Calculated properties

When Cu3S2 (P-421m) is calculated with r2SCAN, the atomic volume is 15.3 Å³/atom.
We ran HSE06 on Ca₇La₁₆BeSn₈O₄₈ (P1) and found that its atomic volume is 14.3 Å³/atom.
When filled skutterudite LaRu₄As₁₂ is calculated with r2SCAN, the atomic volume is 18.4 Å³/atom.
We ran vdW-DF3-opt2 on Ba₈Zr₃TiSe₂S₁₄ (C2/m) and found that its atomic volume is 27.1 Å³/atom.
When ZnSnP2 (P-42c) is calculated with r2SCAN, the atomic volume is 22.6 Å³/atom.
We ran r2SCAN on Mg₂CuIn₈ (P4/mmm) and found that its atomic volume is 23.4 Å³/atom.
When Ta₂Nb₂C₃Sb₂ (P3̄m1) is calculated with r2SCAN, the atomic volume is 16.1 Å³/atom.
We ran vdW-DF3-opt2 on ordered W₀.₅Mo₀.₅S₂ (Pm) and found that its atomic volume is 17.8 Å³/atom.